First-principles data

We ran r2SCAN meta-GGA on a (110) surface slab of FeCo (around 12 angstroms thick, outermost iron swapped out for titanium) (remark: doubtful) and found that its net magnetic moment μ is 1.59 Bohr magnetons per atom.
We ran PBE+D3(BJ) on VTeSe in No. 156 and found that its net magnetic moment μ is 0.26 Bohr magnetons per atom.
When NbVO₄(110) in No. 109 (slab thickness = 7.0 Å) is calculated with r2SCAN+rVV10, the net magnetic moment μ is 0.33 Bohr magnetons per atom.
We ran DFT-LDA on Cu₂Co in No. 139 and found that its net magnetic moment μ is 0.49 Bohr magnetons per atom.
We ran r2SCAN meta-GGA on alpha-Ti₃O₅(001) (slab thickness = 9.9 Å) and found that its net magnetic moment μ is 0.05 Bohr magnetons per atom.
We ran DFT (PBEsol) on Ni₂CeGe₂(100) in No. 139 (slab thickness = 4.1 Å) and found that its net magnetic moment μ is 0.14 Bohr magnetons per atom.
We ran DFT (PBE) on ZnMnTe₂ in No. 160 (remark: not the ground state) and found that its net magnetic moment μ is 1.25 Bohr magnetons per atom.
When a (010) surface slab of CoB (around 11 angstroms thick, outermost boron swapped out for aluminum) is calculated with RPBE, the net magnetic moment μ is 0.09 Bohr magnetons per atom.
When a (0001) surface slab of Fe (around 10 angstroms thick, outermost iron swapped out for nickel) is calculated with DFT (PBE) (remark: doubtful), the net magnetic moment μ is 0.54 Bohr magnetons per atom.
When TiVO4 in Cmmm is calculated with DFT (PBEsol), the net magnetic moment μ is 0.17 Bohr magnetons per atom.
When Au₄MnSc(010) in No. 12 (slab thickness = 3.6 Å) is calculated with DFT-LDA, the net magnetic moment μ is 0.75 Bohr magnetons per atom.
We ran vdW-DF-cx on Ir₂MnTiBr₁₂ in No. 5 and found that its net magnetic moment μ is 0.31 Bohr magnetons per atom.
When NiCo(110) in No. 123 (slab thickness = 5.2 Å) is calculated with LDA (VWN), the net magnetic moment μ is 1.22 Bohr magnetons per atom.
We ran DFT-LDA on a freestanding sheet of O1-CoO₂ (layer count 3) and found that its net magnetic moment μ is 0.26 Bohr magnetons per atom.
We ran DFT (PBE) on Ni₃Pt₂ in No. 12 and found that its net magnetic moment μ is 0.57 Bohr magnetons per atom.
We ran DFT (PBE) on HfNiO₃ in No. 148 and found that its net magnetic moment μ is 0.40 Bohr magnetons per atom.
When PdCo(101̄0) in No. 164 (slab thickness = 9.1 Å) is calculated with PBE+rVV10L, the net magnetic moment μ is 1.05 Bohr magnetons per atom.
When L12-ordered PtFe₃(111) (slab thickness = 6.5 Å) is calculated with r2SCAN meta-GGA, the net magnetic moment μ is 2.35 Bohr magnetons per atom.
When Mn3Sn in P63/mmc is calculated with DFT (PBEsol), the net magnetic moment μ is 1.25 Bohr magnetons per atom.
We ran DFT (PBE) on Fe₂Mn in No. 164 and found that its net magnetic moment μ is 1.71 Bohr magnetons per atom.
We ran DFT (PBE) on B2 AlFe and found that its net magnetic moment μ is 0.36 Bohr magnetons per atom.
We ran DFT-LDA on a (001) film of VO2 (about 7 Å thick) and found that its net magnetic moment μ is 0.19 Bohr magnetons per atom.
We ran WC on a (001) surface slab of Co₂Rh (~12 Å thick ({110} of the parent cubic lattice), outermost Co replaced by Fe) and found that its net magnetic moment μ is 1.57 Bohr magnetons per atom.
We ran DFT (PBE) on Fe14CoPd in Pm-3m and found that its net magnetic moment μ is 2.34 Bohr magnetons per atom.